DFT results

mBEEF run on huanzalaite (magnesium tungsten oxide), Ge at the W position (Ge_W), 1 of 8 replaced (remark: doubtful: it includes the strain energy of another functional's geometry) finished: ΔE_sub = 6.1 eV
GGA-PBEsol run on dizirconium silicide(001) surface (space group I4/mmm, No. 139), 7.6 Å thick finished: surface energy per unit area = 2.0 J m⁻²
GGA-PBEsol run on In3BiTe6, neutral Te-on-In antisite defect (Te_In) (6-fold site) in a sheet, 40-atom supercell, elemental reference states finished: ΔE_f = 1.2 eV
PET-OMat-S (machine-learned potential) run on Fe3InSn2 (space group Cmmm) (remark: not the ground state) finished: mean atomic volume = 18 Å3/atom
GGA-PBEsol run on Hf2GeN (space group P63/mmc), (11-20) surface, 6.4 Å film (remark: doubtful) finished: electronic DOS in a window of about ±0.2 eV centered on the Fermi energy = 0.613 states/eV per atom
AM05 run on ZnCuHf (space group P31m, No. 157), Cd at the Cu position (Cd_Cu) (next to 6 Hf and 3 Zn), 1 of 9 replaced (remark: doubtful: it includes the strain energy of another functional's geometry) finished: ΔE_sub = 1.0 eV
SevenNet-0+D3(BJ) (machine-learned potential) run on HgZn3Se4 (space group Cm) finished: G_VRH = 16.92 GPa, Hill-averaged Young's modulus = 46.30 GPa, isotropic Poisson ratio (VRH) = 0.368
MS-B86bl run on MoReS3Te (space group Pmn21) (remark: doubtful: it includes the strain energy of another functional's geometry) finished: formation energy from the elements = -0.3 eV/atom
HSE06 hybrid DFT run on Zn3Mg3S2Te4 (space group P1, No. 1), Bi at the Mg position (Bi_Mg) (next to 2 S and 2 Te), 1 of 9 replaced finished: a = 4.334 Å, lattice constant b = 8.557 Å, unit-cell parameter c = 9.617 Å, avg. dopant–NN distance (4 neighbors) = 2.961 Å, relative change in mean atomic volume = 2.017 %
GGA-PBEsol run on HfTiN2 (space group R3m) finished: electronic DOS in a window of about ±0.4 eV centered on the Fermi energy = 0.402 states/eV per atom
GGA-PBEsol run on TaTi8(100) surface (space group I4/mmm, No. 139), 8.7 Å thick finished: electronic DOS in a window of about ±0.2 eV centered on the Fermi energy = 1.726 states/eV per atom
v2-sregTM run on Pd8SbP2(100) surface (space group C2/m, No. 12), 7.1 Å thick finished: electronic DOS in a window of about ±0.2 eV centered on the Fermi energy = 0.530 states/eV per atom
HSE06 hybrid DFT run on Pt5IrLa8 (space group I-4, No. 82), neutral Ir-on-Pt antisite defect (Ir_Pt) (site 2 of 2), supercell size: 28 atoms finished: electronic DOS in a window of about ±0.4 eV centered on the Fermi energy = 0.662 states/eV per atom
r2SCAN meta-GGA run on ZnCu3Ca2(10-10) surface (space group P63/mmc, No. 194), 9.2 Å thick finished: surface energy per unit area = 0.7 J m⁻²
HSEsol run on KCs4H5, slab model of the (11-20) surface, thickness ≈ 9 Å, indices referred to the ordered cell finished: electron affinity = 0.7 eV
AM05 run on FeGaN2 (space group P-4m2, No. 115) finished: calculated VBM–CBM gap = 0.0 eV